{"compound": "MoVS3Se", "space_group": "P3m1", "method": "r²SCAN+D3(BJ)", "net magnetic moment μ [μ_B/atom]": 0.2}